Computed values

| formula | symmetry | theory | volumetric mass density [g/cm^3] | average nearest-neighbor distance [Å] | length of lattice vector a [Å] | unit-cell edge length c [Å] | ⟨dNN⟩ (Ga site, 6-fold coordination) [Å] |
|---|---|---|---|---|---|---|---|
| ZrNbCGa | P-3m1 | r²SCAN | 7.038 | 2.395 | 3.237 | 13.83 | 2.904 |